Computed values

At the HSE06 level, Lu3SbO7 (space group Cmcm) shows a magnetic moment of 0.0 Bohr magnetons per atom.
At the r²SCANh level, Sn7RuO16 (space group C2) (remark: the magnetic order is undecided) shows a magnetic moment of 0.1 Bohr magnetons per atom.
According to r²SCAN+rVV10, CuCdGaS3 (space group C2221) has a magnetic moment of 0.0 Bohr magnetons per atom.
According to r²SCAN+rVV10, beta-tellurium dioxide has a magnetic moment of 0.0 Bohr magnetons per atom.
According to r²SCANh, Zn8In8Al7BO32 (space group Fmm2) has a magnetic moment of 0.0 Bohr magnetons per atom.
At the r²SCAN level, LiZr31Ga16 (space group Fmm2) (remark: the magnetic order is undecided) shows a magnetic moment of 0.0 Bohr magnetons per atom.
According to r²SCAN, V6CrGa (space group Pm-3) has a magnetic moment of 0.0 Bohr magnetons per atom.
According to r²SCAN, Sm2O3 (space group P-3m1) (remark: 4f moments left out) has a magnetic moment of 0.0 Bohr magnetons per atom.